Calculated properties

| crystal | symmetry | system | theory | remark | density of states within about 0.4 eV of the Fermi level [states/eV per atom] |
|---|---|---|---|---|---|
| Ag5Pb2O6 | P-31m | neutral B interstitial, 26-atom cell | r2SCAN+SOC | - | 0.062 |
| tetragonal Al8Ga6Ba4SiGe | I-42m | - | SG4 | doubtful | 0.238 |
| monoclinic Pt4Sr3Ge2 | C2/m | barium at the strontium position (12-fold site), 1 in 9 | HSE03 | - | 0.369 |
| Ca3Ni7Si2 | C2/m | Y substituting for Ca (16-fold site), 1 in 9 | r2SCAN | - | 0.532 |